Formula & Symmetry & System & Theory & Remark & Defect formation enthalpy ΔH$_f$ [eV] \\
\hline
FrLiMgTe$_2$ & I-4m2, no. 119 & V$_{Li}^{×}$, 25-atom cell, from the pure elements & MS1 & doubtful: it includes the strain energy of another functional's geometry & 2.9 \\
Zr$_3$NbC$_4$ & Cmmm, no. 65 & V$_{Zr}^{×}$ (site 1 of 2), 32-atom cell, from the pure elements & DFT (LDA) & doubtful: it includes the strain energy of another functional's geometry & 8.4 \\
Sc$_5$SbBi$_4$ & Immm, no. 71 & Bi$_{i}^{×}$, 30-atom cell, from the pure elements & r2SCAN+SOC & doubtful: it includes the strain energy of another functional's geometry & 3.9 \\
IrCo$_2$Ni$_3$Si$_6$ & Pmm2, no. 25 & V$_{Ni}^{×}$ (site 1 of 3), 48-atom cell, from the pure elements & DFT-PBEsol & - & 1.5 \\
Cd$_2$SnBr$_6$ & C2/m, no. 12 & V$_{Sn}^{×}$, 36-atom cell, from the pure elements & DFT-r2SCAN & doubtful: it includes the strain energy of another functional's geometry & 1.5 \\
In5As2Sb3 & C2/m & neutral In interstitial, 30-atom cell, from the pure elements & MACE-MPA-0 (machine-learned potential) & - & 0.5 \\
La$_2$Cu$_4$Zn$_3$Ga & P-4m2, no. 115 & V$_{Zn}^{×}$ (4-fold site), 30-atom cell, from the pure elements & DFT-HSE06 & doubtful: it includes the strain energy of another functional's geometry & 0.9 \\
ordered YTa$_{0.5}$Nb$_{0.5}$Si & P-4m2, no. 115 & H$_{i}^{×}$, 24-atom cell, from the pure elements & DFT-PBEsol & - & -1.1 \\
ordered LaZn$_2$In$_{0.5}$Ga$_{1.5}$ & P-4m2, no. 115 & N$_{i}^{×}$, 30-atom cell, from the pure elements & DFT-r2SCAN & - & 0.3 \\
La2BiO2 & I4/mmm & neutral Bi vacancy, 25-atom cell, from the pure elements & DFT-HSE06 & doubtful: it includes the strain energy of another functional's geometry & 1.2 \\
MgMoPd6 & P4/mmm & neutral Pd vacancy (next to 2 Mg, 2 Mo and 8 Pd), 32-atom cell, from the pure elements & DFT-HSE06 & doubtful: it includes the strain energy of another functional's geometry & 2.1 \\
Y$_2$PTe & R-3m, no. 166 & V$_{Te}^{×}$, 28-atom cell, from the pure elements & DFT-r2SCAN & - & 4.0 \\
YScSn & P4/nmm, no. 129 & Sc$_{Sn}^{×}$, 24-atom cell, from the pure elements & vdW-DF3-opt2 & doubtful: it includes the strain energy of another functional's geometry & 3.0 \\
ordered Sn$_{0.5}$Ge$_{0.5}$S$_{0.25}$Te$_{0.75}$ & Pm, no. 6 & V$_{Sn}^{×}$ (2-fold site), 32-atom cell, from the pure elements & rVV10 & - & 1.3 \\
YSc$_4$CuS$_8$ & R3m, no. 160 & V$_{Sc}^{×}$ (6-fold site), 28-atom cell, from the pure elements & r2SCAN+D3(BJ)-ATM & - & 8.6 \\
In$_2$GaP$_2$As & I-4m2, no. 119 & V$_{In}^{×}$, 30-atom cell, from the pure elements & DFT-HSE06 & doubtful: it includes the strain energy of another functional's geometry & 4.2 \\
Ca$_6$TiO$_8$ & Fm-3m, no. 225 & Cu$_{i}^{×}$, 30-atom cell, from the pure elements & MACE-MPA-0 (machine-learned potential) & - & 2.0 \\
Ta7NbN4 & P3m1 & neutral Nb vacancy, 48-atom cell, from the pure elements & DFT-r2SCAN & - & 2.6 \\
In$_4$Ga$_2$PAs$_5$ & Pmm2, no. 25 & V$_{As}^{×}$ (site 5 of 5), 24-atom cell, from the pure elements & DFT-HSE06 & doubtful: it includes the strain energy of another functional's geometry & 2.8 \\
Ba3Ti2SnO9 & P-3m1 & neutral O vacancy (next to 2 Ti), 30-atom cell, from the pure elements & DFT-PBEsol & - & 5.8 \\
NaLuPd$_6$O$_8$ & Pm-3, no. 200 & O$_{i}^{×}$, 32-atom cell, from the pure elements & DFT-r2SCAN & - & 2.5 \\
Pt$_6$NiZn$_2$ & Fmmm, no. 69 & V$_{Pt}^{×}$ (next to 1 Ni, 8 Pt and 3 Zn), 27-atom cell, from the pure elements & DFT-r2SCAN & - & 1.4 \\
RhPd3 & Pm-3m & neutral Pd vacancy, 32-atom cell, Rh-rich & DFT-HSE06 & doubtful: it includes the strain energy of another functional's geometry & 1.5 \\
NbW7 & R-3m & neutral W-on-Nb antisite, 32-atom cell, Nb-rich & DFT-HSE06 & doubtful: it includes the strain energy of another functional's geometry & 0.4 \\
Cs$_2$NaWF$_6$ & Fm-3m, no. 225 & V$_{Cs}^{×}$, 30-atom cell, from the pure elements & DFT-PBEsol & - & 0.9 \\
Co$_4$PtNi$_3$ & Pmma, no. 51 & Pt$_{Co}^{×}$ (site 1 of 2), 32-atom cell, from the pure elements & r2SCAN+rVV10 & doubtful: it includes the strain energy of another functional's geometry & 0.1 \\
Sc$_{12}$TiAl$_3$ & P4/mmm, no. 123 & V$_{Al}^{×}$ (site 1 of 2), 32-atom cell, from the pure elements & DFT-HSE06 & doubtful: it includes the strain energy of another functional's geometry & 3.8 \\
Sn$_6$GeSi$_5$ & P3m1, no. 156 & V$_{Sn}^{×}$ (site 4 of 6), 36-atom cell, from the pure elements & DFT-r2SCAN & doubtful & 0.7 \\
YHf5N6 & C2/m & neutral Hf vacancy (site 1 of 3), 36-atom cell, from the pure elements & rMS-RPBEl & doubtful: it includes the strain energy of another functional's geometry & 1.9 \\
GaBNP & P3m1, no. 156 & B$_{Ga}^{×}$, 36-atom cell, from the pure elements & DFT-r2SCAN & - & 1.1 \\
Sr3P2 & P-3m1 & neutral Sr vacancy (12-fold site), 30-atom cell, P-rich & WC & doubtful: it includes the strain energy of another functional's geometry & 0.9 \\
Ra$_2$MgMoO$_6$ & Fm-3m, no. 225 & V$_{Ra}^{×}$, 30-atom cell, from the pure elements & DFT-HSE06 & doubtful: it includes the strain energy of another functional's geometry & 9.4 \\